{"compound": "zinc-blende AlAs", "space_group": "F-43m", "system": "Ti substituting for Al, charge +1", "method": "r²SCAN", "remark": "such values missed their lab check; one k-point can split like atoms by about 0.3 eV", "mean initial-state As 3d binding energy shift of 4 atoms at 2.5 Å from the defect centre, relative to the pristine crystal [eV]": 0.46}